Crystal; Space group; System; Functional; Remark; E_f [eV/atom]; experiment
cubic barium difluoride; Fm-3m; initialized in the C2/m phase; LDA; -; -4.14; formation enthalpy = -287 kcal/mol (fluorite type, 298 K)
Sn2Si2Ge; R3m; -; rev-vdW-DF2; -; 0.13; -
Ir1 Sn1 Te1; P2_1/c; -; r2SCAN; -; -0.39; -
CdHgSb4S8; C2/m; -; vdW-DF-C09; -; -0.49; -
CuAu-ordered Ga0.5Al0.5N; -; -; LDA; -; -1.19; -
Ag1 Au1 Ni8; P2/m; -; r2SCAN; -; 0.18; -
cubic Mn2FeGa; -; -; r2SCAN; -; 0.03; -
C1 Mo1 Ru1 V1; P-3m1; -; rMS-RPBEl; doubtful: it includes the strain energy of another functional's geometry; -0.18; -